AlCrF5 (C2/m, monoclinic) by r2SCAN+U => density 3.13 g/cm³
ZrNbF6 (Fm-3m) by r2SCAN => density 3.32 g/cm³, energy above competing phases 211 meV/atom, cohesive energy 5.55 eV/atom
Ra9Pr4W11O48 (P1, triclinic), no spin by r2SCAN => density 7.30 g/cm³
TlAgCd2Se4 (I-4) by r2SCAN+rVV10 => density 6.20 g/cm³, energy above competing phases 22 meV/atom, cohesive energy 2.83 eV/atom
La2LuGaO6 (P21/c) by PBE => density 7.56 g/cm³, energy above competing phases 66 meV/atom, cohesive energy 6.43 eV/atom
Bi2SnS5 (Pbam, orthorhombic) by r2SCAN => density 6.07 g/cm³, energy above competing phases 69 meV/atom, cohesive energy 3.18 eV/atom
K10Cu3O7 (P1, triclinic) by r2SCAN => density 2.67 g/cm³, energy above competing phases 63 meV/atom, cohesive energy 3.13 eV/atom
CeTa2B2 (Pmmn, orthorhombic), no spin by PBE => density 12.04 g/cm³, cohesive energy 7.15 eV/atom, states at Fermi level 0.67 per eV per atom
YCo4Ni (P6/mmm, hexagonal) by PBE => density 7.71 g/cm³, energy above competing phases 39 meV/atom, cohesive energy 4.98 eV/atom, states at Fermi level 1.39 per eV per atom
DyCu2Si2 (I4/mmm, tetragonal) by r2SCAN => density 7.42 g/cm³, energy above competing phases -121 meV/atom, states at Fermi level 0.22 per eV per atom
KCu3Cd(CN)6 (C2, monoclinic) by r2SCAN => density 2.52 g/cm³, energy above competing phases 287 meV/atom, cohesive energy 4.99 eV/atom
YBi2Cu2O4Se2 (I4/mmm) by r2SCAN+rVV10 => density 7.80 g/cm³, energy above competing phases -64 meV/atom, cohesive energy 4.72 eV/atom, states at Fermi level 0.20 per eV per atom
Ba2TiO4 (dibarium titanate) (Ama2, orthorhombic) by r2SCAN => density 5.00 g/cm³, cohesive energy 6.10 eV/atom; vs observed: Ba2TiO4 (P21/c): density 5.3 g/cm³ (pycnometric)
AuS2I (P-1) by r2SCAN+D4 => density 5.77 g/cm³
Sr2LuNbO6 (I4/m, tetragonal) by r2SCAN => density 6.49 g/cm³, energy above competing phases 10 meV/atom, cohesive energy 6.53 eV/atom
V2BrCl3 (R-3m) by r2SCAN => density 3.47 g/cm³, energy above competing phases 5 meV/atom, cohesive energy 4.04 eV/atom
Zr2Ir2PbBi (P-4m2, tetragonal) by r2SCAN => density 12.18 g/cm³, energy above competing phases 58 meV/atom, cohesive energy 5.78 eV/atom, states at Fermi level 0.96 per eV per atom
Sr5I2O12 (P1, triclinic), no spin by PBE => density 4.84 g/cm³, cohesive energy 4.36 eV/atom
ScNbAl2 (I4/mmm, tetragonal) by r2SCAN => density 4.52 g/cm³, cohesive energy 4.81 eV/atom, states at Fermi level 0.496 per eV per atom
Co3MnFeSe4 (P-42m, tetragonal) by r2SCAN => density 5.73 g/cm³, energy above competing phases 163 meV/atom, cohesive energy 3.86 eV/atom, states at Fermi level 0.55 per eV per atom
Li2HfTeO6 (R3, rhombohedral) by r2SCAN => density 6.52 g/cm³, energy above competing phases -10 meV/atom, cohesive energy 5.21 eV/atom
Sr2La3Sb3 (P63/mcm) by PBE => density 5.83 g/cm³, cohesive energy 3.93 eV/atom, states at Fermi level 1.11 per eV per atom
Os3C4O4I8 (P-1) by r2SCAN+rVV10 => density 5.57 g/cm³, cohesive energy 4.60 eV/atom
KCrHfO4 (Pm, monoclinic) by r2SCAN+U => density 5.32 g/cm³